With HSE06, we obtain for a complex of La on the Zr site and a H interstitial defect in baddeleyite (zirconium oxide) (charge -1, spin 1/2, about C1 symmetry, nucleus: Zr with 7 O at 2.04 to 2.26 Å, 3.34 Å from the atom with the most spin) (remark: hardly checked against measurements for such a metal; this charge is never the stable one; much of the isotropic part may be the PAW potential's error; the isotropic part is numerically unsure by about 3 MHz; the orbital term is left out, and may be large; the isotropic part lacks core polarization) a principal ⁹¹Zr hyperfine value (smallest in size) of 6.97 MHz, a principal ⁹¹Zr hyperfine value (middle in size) of 10.7 MHz and a principal ⁹¹Zr hyperfine value (largest in size) of 12.8 MHz. With PBEsol ΔSCF on r2SCAN+rVV10 geometries, we obtain for a surface Ti atom (bonded to H and 7 Si, and to C of the adsorbate; level with the adsorbate-free surface's top heavy atom) beside intact adsorbed SiH3(NiPr2) on bare C54-TiSi2(001) (coverage 0.64 per nm²) (remark: its lab check passed, but had no case like this; the thin slab distorts; the surface is metastable, as it has a lower form; its calibration, in a metal, may not carry over; a bond of the surface opens) a core-level Ti 2p3/2 binding energy (from the Fermi level, calibrated to one measured line) of 453.86 eV. Calculations on a Zn atom (bonded to 4 O; 2.49 Å from the defect) at interstitial H (charge +1; as a hydroxyl; nearest metals Zn at 2.3 Å, Zn at 2.4 Å, Zn at 2.5 Å, Zn at 2.5 Å and Zn at 2.8 Å) in amorphous In-Zn mixed oxide with a molar In-to-Zn ratio of 1:5 with LAK on r2SCAN geometries (remark: such values missed their lab check; a learned potential made the glass) yield a quadrupole coupling C_Q of ⁶⁷Zn of 23.2 MHz. Calculations on TS4 of Si-N bond breaking in SiF$_3$-NHSiF$_3$ (SiN_x cluster model) by the HF$_2$⁻ anion in water (3 further explicit waters, etchant at 1 mol/L, associative path; at this point: 2 H transfers) with ωB97M-V/SMD//B3LYP-D4 yield a Si-N Wiberg bond order (bond to the leaving group) of 0.47, an intrinsic atomic orbital charge on the central Si of 1.97 e and an intrinsic atomic orbital charge on the leaving N of -1.13 e. With r2SCAN, we obtain for an O atom (bonded to 2 Ga and 1 Zn; 3.55 Å from the defect) at interstitial H (charge +1; as a hydroxyl; nearest metals Ga at 2.4 Å, Zn at 2.6 Å, In at 3.0 Å, Ga at 3.1 Å and Zn at 3.3 Å) in In-Ga-Zn oxide (amorphous, 1:3:2 metal atomic ratio) (remark: such values missed their lab check; a learned potential made the glass) a quadrupole coupling C_Q of ¹⁷O of -3.68 MHz and a field-gradient asymmetry η of 0.80. Calculations on an O atom (bonded to 2 Si at 1.61 to 1.67 Å with an angle of 134°; 3.0 Å from the defect's centre; 1.4 Å into the amorphous SiO2 from the interface) at a Si dangling bond (backed by three Si, a centre of the Pb family) with B in place of the Si (charge -1; spin moment 1 μB; 1.1 Å into the Si from the interface) in a stack of SiO2 on Si(001) (model 3) with HSE06 (remark: one small model of the interface) yield an intrinsic-atomic-orbital (IAO) charge of O (ground state) of -0.91 e. With r2SCAN+rVV10//rev-vdW-DF2, we obtain for the CH$_3$CH$_2$I* → C$_2$H$_5$* + I* step on an Ru(0001) surface pre-dosed with 4.9 C$_2$H$_5$ per nm² (A = 1.02 nm²) (remark: not checked against measurements; the layer has a lower arrangement that the search missed; the search may have missed a lower arrangement of the layer) a reaction energy (each species adsorbed separately) of -1.74 eV. Calculations on Sb on the Hf site in hafnon (hafnium orthosilicate) (charge 0, spin 1/2, about D2d symmetry, nucleus: O with 1 Si at 1.63 Å, 1 Sb at 2.15 Å and 1 Hf at 2.23 Å, 2.15 Å from the atom with the most spin, mean of 4 alike) with PBEsol on HSE06 geometries (remark: this charge is never the stable one; the sign means little, as η is near 1) yield a quadrupole coupling eQVzz/h of ¹⁷O of 3.87 MHz. With r2SCAN, we obtain for a complex of a Te substitutional and a C interstitial defect in silicon (spin-polarized, total moment 1 μB at charge state +1 and 0 μB at charge state 0) a mass-weighted displacement ΔQ between the charge states (+1/0) of 1.01 amu^½ Å and a largest displacement of an atom between the charge states (+1/0) of 0.10 Å. With harmonic transition-state theory on rev-vdW-DF2, we obtain for the reaction RhCl(CO)2* → RhCl(CO)* + CO* on Si-terminated MnP-type RhSi(011) (axes b < a < c) precovered with 12.6 H per nm² (A = 1.58 nm²) (remark: this method missed its lab check on clean surfaces' barriers; the barrier may be too high, as the path starts above the reactants' lowest state; the saddle has no imaginary mode on a rigid slab; the layer rearranges into a higher form than its reference, and a lower one may exist; may be too fast, as any rise to the separated fragments isn't counted) a log10 of the reaction probability per collision from the gas (300 °C, if the layer doesn't block it) of 0.0. With rev-vdW-DF2, we obtain for Ta(CH$_3$)$_3$Cl$_2$ adsorbed on the C$_2$H$_5$-precovered Al-terminated Al$_3$Ta(110) surface (5.0 C$_2$H$_5$/nm²) (A = 1.4 nm²) (remark: this method missed its lab check on clean surfaces; it binds differently on the clean surface) a change in adsorption energy from the clean surface (positive if weaker) of 0.14 eV. With HSE06+D3(BJ)//r2SCAN+rVV10, we obtain for the Si adatom on single-layer 1T-HfSe$_2$ (remark: not checked against measurements; the program warned about an electronic state; may depend on the cell and k-mesh) an adsorption energy from the free atom (negative if bound) of -2.351 eV.